DFT results

Ag₂Cu₃NiSn₂ in Amm2, #38
functional: PET-OMat-S (machine-learned potential)
ΔEf: 0.04 eV atom⁻¹

MoRu₃Si₄ in P-6m2, #187
functional: PET-OMat-S (machine-learned potential)
ΔEf: -0.44 eV atom⁻¹

pyrochlore Bi₂Sn₂O₇ in Fd-3m, #227
functional: revPBE+D3(BJ)
remark: doubtful: it includes the strain energy of another functional's geometry
ΔEf: -1.50 eV atom⁻¹

MgZn₅O₆ in R3, #146
functional: PBEsol+D3
remark: doubtful: it includes the strain energy of another functional's geometry
ΔEf: -1.68 eV atom⁻¹

rock-salt PbSe in Fm-3m, #225
functional: RPBE
remark: doubtful: it includes the strain energy of another functional's geometry
ΔEf: -0.50 eV atom⁻¹
measured: formation enthalpy = -102.9 kJ/mol (298 K)

W2MoSi6 in C222
functional: DFT-PBEsol
remark: doubtful: it includes the strain energy of another functional's geometry
ΔEf: -0.42 eV atom⁻¹

WMo2S3Se3 in Cm, sheet, 1 layer
functional: rev-vdW-DF2
remark: doubtful: it includes the strain energy of another functional's geometry
ΔEf: -0.75 eV atom⁻¹

SnSi₅Ge₅C in Pm, #6
functional: DFT (LDA)
remark: doubtful: it includes the strain energy of another functional's geometry
ΔEf: 0.22 eV atom⁻¹

SnGeO4 in I41md
functional: TPSS
remark: doubtful: it includes the strain energy of another functional's geometry
ΔEf: -1.68 eV atom⁻¹

RhAl₃ in P4/mmm, #123
functional: MACE-MPA-0 (machine-learned potential)
ΔEf: -0.49 eV atom⁻¹

InGaZnO₄ in R3m, #160
functional: DFT-PBE
remark: doubtful: it includes the strain energy of another functional's geometry
ΔEf: -1.58 eV atom⁻¹

W2Se3Te in C2/m
functional: PBE+D3(BJ)
ΔEf: -0.42 eV atom⁻¹

Cs₃AuGe₄ in Pmmn, #59
functional: PW91
remark: doubtful: it includes the strain energy of another functional's geometry
ΔEf: -0.29 eV atom⁻¹

ordered GeS₀.₂₅Te₀.₂₅Se₀.₅ in Pm, #6
functional: rev-vdW-DF2
ΔEf: -0.27 eV atom⁻¹

KRbHfCl₆ in F-43m, #216
functional: DFT-PBEsol
ΔEf: -2.21 eV atom⁻¹

In2GaAlP4 in Cm
functional: DFT-r2SCAN
ΔEf: -0.49 eV atom⁻¹

AgBi₂S₃Br in P2₁/m, #11
functional: rSCAN
remark: doubtful: it includes the strain energy of another functional's geometry
ΔEf: -0.47 eV atom⁻¹

Pt₆CoNiGe₄Si₄ in Cm, #8
functional: DFT-r2SCAN
remark: doubtful: it includes the strain energy of another functional's geometry
ΔEf: -0.53 eV atom⁻¹

Au₂WS₄ in P-42m, #111, freestanding sheet, 1-layer-thick film
functional: PBE+D3(BJ)
ΔEf: -0.11 eV atom⁻¹

Li2TaNbO6 in R3
functional: DFT-PBEsol
ΔEf: -2.70 eV atom⁻¹

LiFe₆Si₃Ge in R3m, #160
functional: PET-OMat-S (machine-learned potential)
ΔEf: -0.29 eV atom⁻¹

SnMoS₄ in P-6m2, #187
functional: PBE+D3(BJ)
ΔEf: -0.54 eV atom⁻¹

SnSi2CGe2 in P3m1
functional: DFT (LDA)
ΔEf: 0.27 eV atom⁻¹

InAl4P3As2 in Imm2
functional: MACE-MPA-0 (machine-learned potential)
ΔEf: -0.49 eV atom⁻¹